| crystal | system | theory | remark | result |
|---|---|---|---|---|
| the gas-phase ion-pair formation e⁻ + GaH3(thf) → GaH2(thf)⁺ + H⁻ + e⁻ | thf: tetrahydrofuran | B2GP-PLYP-D3(BJ)//ωB97X-D3(BJ) | not checked against measurements | minimum energy thermochemically required for the reaction at 0 K 8.09 eV |
| decomposition of chemisorbed or physisorbed C<sub>2</sub>H<sub>6</sub> to surface-bound C<sub>2</sub>H<sub>5</sub> and H on Co/Si-terminated CoSi<sub>2</sub>(110) | - | rev-vdW-DF2 | this method missed its lab check | activation energy from the adsorbed reactant 0.94 eV; transition-state energy referenced to the vapor-phase reactant 0.68 eV |
| NH<sub>3</sub>-promoted cleavage of the Si–F bond by H2O in aqueous Si(OSiH<sub>3</sub>)<sub>3</sub>–F (a model cluster for fluorinated SiO<sub>2</sub>) | plus 3 explicit H2O, etchant conc. 1 M, proceeding associatively | LC-ωPBE-D3(BJ)/SMD//B3LYP-D4 | this method missed its lab check | ΔG of the reactant complex vs. separated reactants (25 °C) 30.0 kJ/mol; first transition-state free energy referenced to the reactants at infinite separation (silicon–oxygen bond formation, 25 °C) 50.4 kJ/mol; Gibbs energy change from the separated reactants to the first intermediate (adduct) at 25 °C 38.5 kJ/mol; Gibbs free energy of the second intermediate (adduct) relative to the separated reactants at 25 °C 10.8 kJ/mol; ΔG‡ for Si-F bond cleavage via TS3 measured from the separated reactants at 25 °C 25.2 kJ/mol; ΔG(separated reactants → product complex) at 25 °C -2.9 kJ/mol |
| OH-terminated wz-CoO(0001), 5.7 bridge-bonded OH per nm², a model for cobalt's native oxide | reaction [C4H9S]* + MoCl5 → Cl* + [C4H9S]MoCl4 at a full inhibitor layer of butanethiol (bound by BuSH + OH* → C4H9S* + H2O; 5.7 per nm²), less one molecule per cell,, supercell area of 1.40 nm² | optB88-vdW//r2SCAN+rVV10 | not checked against measurements; in the adsorbed product the ligand only bridges to the surface; other bonds change too; this method nearly closes the oxide's gap | energy of the adsorbed products relative to the separated reactants -1.20 eV |
| SiMe3(OH) adsorbed on Si(111), with one H on each top Si atom | coverage 0.87 per nm², intact | ωB97M-V//r2SCAN+rVV10 | not checked against measurements | adsorption energy, negative when adsorption is favourable -0.32 eV |
| bare molybdenum(110) | reaction [C4H7O]* + Mo(cht)(CO)3 → [C4H7O]Mo(cht)(CO)2* + CO (Mo(cht)(CO)3 = tricarbonyl(cycloheptatriene)molybdenum) at a full inhibitor layer of butanal (bound by butanal → C4H7O* + ½ H2; 5.9 per nm²), less one molecule per cell,, supercell area of 1.54 nm² | optB88-vdW//r2SCAN+rVV10 | not checked against measurements; a spectator ligand has slipped on or left its metal; an unconfirmed saddle | apparent barrier (transition state vs. separated reactants) 2.19 eV; activation energy from the adsorbed state 2.99 eV |
| clean (0001) surface of ruthenium | C atom (in C13H17HfO; bonded to 3 H and O) of reacted Hf(MeCp)2Me(OMe) (split into C13H17HfO (on Ru) and CH3 (on Ru)), surface coverage 0.63 nm⁻² | RPBE ΔSCF on r2SCAN+rVV10 geometries | not checked against measurements; other products may be lower | core-level C 1s binding-energy shift (relative to C bonded to 3 H and O in gaseous Hf(MeCp)2Me(OMe), after adding the adsorbate-free surface's work function) -0.63 eV |
| Rh(cod)Cp adsorbed on Rh(211) | cod: 1,5-cyclooctadiene | optB88-vdW//rev-vdW-DF2 | the same calculation in rev-vdW-DF2 missed its lab check on binding energies | ΔG<sub>ads</sub> (harmonic approximation, 200 °C, 10 Pa) -1.71 eV; ΔG<sub>ads</sub> (harmonic approximation, 300 °C, 10 Pa) -1.40 eV; ΔG<sub>ads</sub> (harmonic approximation, 400 °C, 10 Pa) -1.10 eV |
| α-cristobalite SiO2(101) with 4.9 single silanols per nm² | etch step (*CH2)2(*O)SiF + H(g) → (*CH2)(*O)SiHF + *CH2• (H• breaking the Si-C back bond, from the Si side; CH2 in place of two of the site's O neighbours), 1.63 nm² cell | r2SCAN+rVV10 | - | Si-H separation at the saddle point (bond formed in the reaction) 1.60 Å; interatomic Si-C distance in the activated complex (bond cleaved by the reaction) 2.08 Å; lower bound on the magnitude of the transition-state imaginary frequency 151 1/cm |
| gas-phase reaction Ru(EtCp)(dmpd) + H2O → Ru(EtCp)(OH) + Hdmpd | dmpd: 2,4-dimethylpentadienyl | PBE0-D3(BJ) | not checked against measurements; the saddle lies below the separated products; the barrier from the reactants' complex may be much higher | enthalpy of activation, ΔH‡, at T = 298 K for a single step, with separated reactants as the zero of enthalpy 80.7 kJ/mol; activation entropy ΔS‡ at 298 K and 1 bar, elementary step, referenced to the isolated reactants -159 J/(mol K) |
| InGaZnO<sub>4</sub> with an amorphous structure | H atom (neighbours In at 1.73 Å (which has 4 O); nearest O at 2.42 and 2.49 Å) at interstitial H (charge -1; as H on metal; nearest metals In at 1.7 Å, Ga at 2.4 Å, In at 2.6 Å, In at 3.1 Å and In at 3.2 Å) | LAK on r2SCAN geometries | such values missed their lab check, which had only other elements; a learned potential made the glass; usually not the lowest form at this charge | electric quadrupole coupling constant C_Q of the ²H nucleus 0.067 MHz; quadrupolar asymmetry 0.11 |
| ferroelectric orthorhombic zirconia | arsenic at an interstitial site (As<sub>i</sub>) | r2SCAN with HSE06 band edges | a lower state may be missing; such peaks were too low in GaN | emission maximum assuming radiative electron capture by a center of charge +2 1.75 eV |